Relaxed structures from a DFT study of cleavage through a sheet of interstitial H in the (111) plane of C (Fd-3m); 18.24 H per nm² or 1 per primitive cell of the plane, neutral cell, cut between atomic planes 1.54 Å apart

They can include metastable forms, forms that only their symmetry keeps from distorting, and reference structures, such as a clean host or a free molecule. Many lattices were held, and may come from another functional. Learned potentials proposed many of the starting structures, and made any amorphous part.

A slab (10 C and 1 H atoms, net moment 1 μB), relaxed in r2SCAN with the first 2 atoms held:
11
Lattice="2.5162 0 0 1.2581 2.1791 0 0 0 21.2" pbc="T T F"
C 2.517 1.453 10.359
C 0.001 0.001 10.873
H 0.001 0.001 5.167
C 0.001 0.001 6.27
C 1.259 0.727 6.757
C 1.259 0.727 8.305
C 2.517 1.453 8.817
C 0.001 0.001 12.423
C 1.259 0.727 12.918
C 1.259 0.727 14.555
C 2.517 1.453 14.913

A periodic cell of the crystal with a sheet of the guest (10 C and 1 H atoms), relaxed in r2SCAN with its height free:
11
Lattice="2.5162 0 0 1.2581 2.1791 0 -1.2581 -0.7264 12.1831" pbc="T T T"
C 0 0 1.855
C 1.258 0.726 2.135
C 1.258 0.726 3.821
C 2.516 1.453 4.302
C 2.516 1.453 5.863
C 0 0 6.371
C 0 0 7.918
C 1.258 0.726 8.427
C 1.258 0.726 9.993
C 2.516 1.453 10.47
H 0 0 11.639

A periodic cell of the crystal with a sheet of the guest (10 C and 1 H atoms, net moment 1 μB), relaxed in r2SCAN with its height free:
11
Lattice="2.5162 0 0 1.2581 2.1791 0 -1.2581 -0.7264 12.5603" pbc="T T T"
C 0 0 2.025
C 1.258 0.726 2.382
C 1.258 0.726 4.02
C 2.516 1.453 4.514
C 2.516 1.453 6.066
C 0 0 6.576
C 0 0 8.121
C 1.258 0.726 8.631
C 1.258 0.726 10.196
C 2.516 1.453 10.676
H 0 0 11.84
